First-principles data

[rSCAN] CsRbK2Na4Se4 (No. 107) (remark: doubtful: it includes the strain energy of another functional's geometry): energy of mixing from RbKNa2Se2 and CsKNa2Se2 in the P4mm structure = 1.117 meV/atom